Computed values

DFT-r2SCAN gives O substituting for C in Mo3Al2C (P4132) (1 in 4) an energy of substitution of -1.5 eV.
optB88-vdW gives W replacing Ti in NbTiSi (P31m) (1 in 9) (remark: doubtful: it includes the strain energy of another functional's geometry) an energy of substitution of 1.2 eV.
DFT-PBEsol gives Ni replacing Mg in CaTi2O4-type Al₂MgO₄ (1 in 6) an energy of substitution of 4.9 eV.
TM predicts that Fe replacing Cu in Al₈Cu₄U (I4/mmm) (1 in 8) (remark: doubtful: it includes the strain energy of another functional's geometry) has an energy of substitution of -0.6 eV.
DFT-HSE06 gives Cl replacing O in CuScOS (R3̄m) (1 in 8) (remark: doubtful: it includes the strain energy of another functional's geometry) an energy of substitution of 4.7 eV.
GAM gives Si replacing Al in AlPtNb₆ (Pm3̄) (1 in 4) an energy of substitution of -1.5 eV.
DFT-r2SCAN predicts that B replacing O in Sc₆Y₂O (Fm3̄m) (1 in 4) has an energy of substitution of 5.2 eV.
DFT-r2SCAN gives Pt replacing Ag (14-fold site) in Cu₄Ag₈La (C2/m) (1 in 16) an energy of substitution of -0.8 eV.
DFT-HSE06 gives Si replacing Al in Al₂Pd₄TiHf (P6̄m2) (1 in 8) an energy of substitution of 0.1 eV.
DFT-HSE06 predicts that Cd replacing Au in AuIr₂Sc₄ (R3̄m) (1 in 4) has an energy of substitution of 1.2 eV.
r2SCAN+rVV10 gives Sn substituting for Zn in ZnTe (P6422) (1 in 12) an energy of substitution of 1.2 eV.
PET-OMat-S (machine-learned potential) predicts that P replacing Se (2-fold site) in PtTeSe₄ (C2/m) (1 in 24) (remark: doubtful: it includes the strain energy of another functional's geometry) has an energy of substitution of 0.3 eV.
DFT-HSE06 gives Al replacing Zn (site 1 of 2) in Zn₂Hg₃Mg₂Te₇ (P1) (1 in 4) (remark: doubtful: it includes the strain energy of another functional's geometry) an energy of substitution of 1.0 eV.
DFT-HSE06 predicts that Ca replacing Sr in Bi₂Mg₂Sr (P1̄) (1 in 5) (remark: doubtful: it includes the strain energy of another functional's geometry) has an energy of substitution of 0.4 eV.
DFT-PBEsol gives Sb substituting for V in WVS2Te2 (P-6m2) (1 in 4) (remark: doubtful: it includes the strain energy of another functional's geometry) an energy of substitution of 3.0 eV.
DFT-PBEsol gives Nb replacing Cr (8-fold site) in Cr₅BSi₃ (P6₃/mcm) (1 in 20) an energy of substitution of 0.7 eV.
DFT-PBEsol gives Cd substituting for Ag in Rb3KAg2P2 (Pm) (1 in 8) an energy of substitution of 0.7 eV.
DFT-PBEsol gives Mo substituting for Sc (8-fold site) in Sc5Ge3 (P63/mcm) (1 in 20) an energy of substitution of 1.1 eV.
rVV10 predicts that Zn replacing Nb (site 1 of 2) in NbSe₂ (P6₃/mmc) (1 in 12) has an energy of substitution of 2.4 eV.
AM05 gives Pd substituting for Ca in CaF2 (Fm-3m) (1 in 8) (remark: doubtful: it includes the strain energy of another functional's geometry) an energy of substitution of 9.5 eV.
rVV10 predicts that Si substituting for C (site 1 of 2) in C (R-3m) (1 in 64) (remark: doubtful) has an energy of substitution of 4.0 eV.
DFT-r2SCAN predicts that Mg substituting for Sc in Cs2ScCl5 (P4/mmm) (1 in 4) has an energy of substitution of 4.3 eV.
rVV10 predicts that Al substituting for Sn in NbSnS2Se2 (P-3m1) (1 in 4) has an energy of substitution of -1.6 eV.
DFT-HSE06 gives Br substituting for O in Ba2SrSeO6 (Fm-3m) (1 in 24) (remark: doubtful: it includes the strain energy of another functional's geometry) an energy of substitution of 4.1 eV.
SCAN gives Sb replacing Zn (site 2 of 2) in Zn₃Hg₃Cd₂Te₈ (P4̄) (1 in 6) (remark: doubtful: it includes the strain energy of another functional's geometry) an energy of substitution of 2.2 eV.
DFT-HSE06 gives Zn substituting for B (next to 1 F and 3 O) in BiB2O4F (P32) (1 in 6) an energy of substitution of 5.5 eV.
GAM gives I substituting for Te in MgZn3Se3Te (P3m1) (1 in 4) (remark: doubtful: it includes the strain energy of another functional's geometry) an energy of substitution of 0.7 eV.
r2SCAN+SOC predicts that Al substituting for Zn in BaPtZn (P63/mmc) (1 in 12) (remark: doubtful: it includes the strain energy of another functional's geometry) has an energy of substitution of -0.2 eV.
DFT-HSE06 gives Si replacing As (9-fold site) in Rh₆SrAs₄ (P6̄m2) (1 in 12) an energy of substitution of -1.2 eV.
MACE-MPA-0 (machine-learned potential) gives a substitutional Cu atom in gray tin (Sn) (1 in 32) an energy of substitution of 0.7 eV.
rVV10 predicts that Se substituting for S (next to 1 Mo and 2 Re) in NbMo2ReS8 (Pmm2) (1 in 16) (remark: doubtful: the cell isn't fully relaxed) has an energy of substitution of 0.4 eV.
DFT-HSE06 gives Pb replacing Al in Al₂Cu₂PtIrTi₂ (P4̄m2) (1 in 8) an energy of substitution of 2.0 eV.